{"formula": "RaBi2O6", "sg": "P-31m, no. 162", "xc": "HSE06", "density [g/cm³]": 7.587, "mean distance to the nearest neighbour [Å]": 2.181, "lattice constant a [Å]": 5.603, "lattice constant c [Å]": 5.958, "mean distance from the Bi site to its 6 nearest neighbours [Å]": 2.103}
{"formula": "InAl4N2As3", "sg": "I-4m2", "xc": "SevenNet-0 (machine-learned potential)", "remark": "doubtful: it relaxed to a cell whose proportions differ from the given one's by over 8%", "lowest optical phonon at the zone centre (negative if imaginary) [cm⁻¹]": 16.45}